According to r2SCAN meta-GGA, KBa2Sb2O7 in No. 139 has a net magnetic moment of 0.00 μB per atom.
According to vdW-DF3-opt2, Na2Pt2Ge in No. 15 has a net magnetic moment of 0.00 μB per atom.